First-principles data

Nb2N (P-31m), F trapped at a vacancy of Nb by PBEsol on rescaled r2SCAN geometries (remark: not checked against measurements) → base-10 logarithm of the number of vacancies per host atom needed to bind half of the fluorine atoms at 100 °C -34.8, base-10 logarithm of the number of vacancies per host atom needed to bind half of the fluorine atoms at 400 °C -19.5, base-10 logarithm of the number of vacancies per host atom needed to bind half of the fluorine atoms at 800 °C -12.3
Pd (Fm-3m), F trapped at a vacancy by r2SCAN+rVV10 on rescaled r2SCAN geometries (remark: not checked against measurements; run without spin, though r2SCAN would give the crystal moments) → base-10 logarithm of the number of vacancies per host atom needed to bind half of the fluorine atoms at 100 °C -35.7, base-10 logarithm of the number of vacancies per host atom needed to bind half of the fluorine atoms at 400 °C -20.7, base-10 logarithm of the number of vacancies per host atom needed to bind half of the fluorine atoms at 800 °C -13.8